grain-boundary diffusion of O in the Σ9 (221)[1$\bar{1}$0] symmetric tilt boundary of bcc Mo was studied in RPBE (remark: the same calculation in r2SCAN missed its lab check), where its segregation energy from its most stable site in bulk Mo (negative if bound) equals -2.60 eV.